Formula  Space group  System  Functional  Remark  Result
Ba5P4(001) surface  Cmce  16.7 Å film  r2SCAN  -  surface energy 0.44 J/m2
Al2VTi3N2(11-20) surface  P3m1  7.3 Å film  MS1  -  work function 3.30 eV
In5ZnPd6(010) surface  C2/m  13.7 Å film  HISS  doubtful: it includes the strain energy of another functional's geometry  surface energy 1.01 J/m2
PdBaS2  -  thin (110)-oriented layer, about 11 Å thick  WC  -  ionization potential 3.23 eV
CuTa2O6  P-1  (100) surface, 10.9 Å film  HSE06  not the ground state  mean distance to the nearest neighbour 1.860 Å; distance between the film's outermost nuclei 9.469 Å; shortest distance between two atoms 1.791 Å
SnSiGe2  Pmc21  -  PBEsol  -  formation energy 0.06 eV/atom
FeMgRb2H6(11-20) surface  P-3m1  9.0 Å film  PBEsol  -  electron affinity 2.03 eV
Ga7PAs2Sb4  Cm  S dopant on an As site (site 2 of 2), 1 in 6  SOGGA  doubtful: it includes the strain energy of another functional's geometry  substitution energy 0.03 eV
AlCuLu  P31m  neutral Al-on-Cu antisite (6-fold site), 27-atom cell, from the pure elements  r²SCAN+SOC  doubtful  formation energy 0.53 eV
WV2TiN2  Imm2  -  PBEsol  -  theoretical band gap 0.00 eV
Sc2N  P63mc  -  r²SCAN+D3(BJ)  -  density of states within about 0.2 eV of the Fermi level 0.693 states/eV per atom
ZrSi3S8  P-3m1  -  r²SCAN+rVV10  -  electron effective mass 0.36 m_e